r2SCAN meta-GGA predicts that O at a vacancy of Al near Al on Zr's site in Al3 Zr4 in No. 191 (one Zr(2d) atom replaced) has a distance from the O defect atom to the nearest Al site of the perfect lattice of 1.57 Å.